| Crystal | Space group | System | Theory | Remark | Thermoelectric power at 600 K and a carrier density of 1e+18 cm⁻³ [μV/K] | Thermoelectric power at 600 K and a carrier density of 1e+19 cm⁻³ [μV/K] | Thermoelectric power at 600 K and a carrier density of 1e+20 cm⁻³ [μV/K] | Thermoelectric power at 600 K and a carrier density of 1e+21 cm⁻³ [μV/K] |
|---|---|---|---|---|---|---|---|---|
| ZrRhBi | F-43m | holes | r²SCAN with spin–orbit coupling | The undoped crystal's own electrons and holes change the coefficient by 10 μV/K or more up to 10¹⁸ per cm³ at 900 K, and the second set's often at heavier doping and lower temperature too. Those values hang on the gap, and on giving electrons and holes the same relaxation time. HSE06 gives these bands a gap of 1.25 eV | 613 | 416 | 228 | 96 |